Within PBE0-D3(BJ)/SMD//B3LYP-D4, the aqueous etch step in which H2O, aided by H3PO4, breaks the Si-N bond of SiH-NH at one corner of the silicon nitride model cage Si4(NH)6 with H on the other corners (3 further explicit waters, etchant at 1 mol/L, associative path) (remark: this method missed its lab check; in ωB97M-V/SMD it lies below a neighboring minimum, so is no barrier from that side) is found to have a Gibbs energy of the second transition state relative to the separated reactants (Si-N breaks and H transfer, 25 °C) of -24.3 kJ/mol.
Si-H bond cleavage in Si(OSiH3)3-H (cluster model of Si native oxide) by aqueous HF2⁻ (3 further explicit waters, etchant at 1 mol/L, associative path) was studied in ωB97M-V/SMD//B3LYP-D4 (remark: this method missed its lab check; in ωB97M-V/SMD it lies below a neighboring minimum, so is no barrier from that side), where its Gibbs energy of the second transition state relative to the separated reactants (Si-O breaks, 25 °C) equals 61.1 kJ/mol.